Computed values

## HfTiO4 (space group Pbcn)
DFT (r2SCAN) results
mass density: 7.10 g/cc
E_compound − E_competing phases: 51 meV per atom
energy of cohesion: 7.25 eV/atom

## rhombohedral K3Sr2P (space group R-3m, no. 166)
DFT (r2SCAN) results
magnetic moment: 0.00 μB/atom

## orthorhombic NbTcB2 (space group Amm2, no. 38)
DFT (r2SCAN) results
magnetic moment: 0.00 μB/atom

## Cs2NaAs3O9 (space group R3)
DFT (r2SCAN) results
ΔH_f: -1.63 eV/atom

## orthorhombic NaC6 (space group Immm, no. 71)
DFT (r2SCAN) results
magnetic moment: 0.00 μB/atom

## triclinic MgSn2O5 (space group P-1, no. 2), wavelength: 266, thickness: 1000, diameter: 30, bias: 2, gap: HSE06, bands: semilocal
HSE06, with r2SCAN's spin-orbit correction results
calculated band gap energy E_g of the photodiode material: 3.80 eV

## orthorhombic Ga2Ge2S7 (space group Cmc21, no. 36)
hybrid DFT (HSE06) results
calculated direct gap E_g^dir: 3.27 eV

## orthorhombic CuPdTe (space group Pnma, no. 62)
r2SCAN, from the Fermi surface results
direction-averaged plasma frequency: 3.86 eV